r²SCAN+rVV10 run on Ti-doped polar orthorhombic ZrO2 (Pca2₁) with Ti on 12.5% of cation sites, (111)-oriented film at -2% biaxial strain, single Zr28Ti4O64 special quasirandom structure finished: mean Born effective charge of Ti = 5.27 e, mean Born effective charge of Zr = 5.42 e, mean Born effective charge of O = -2.70 e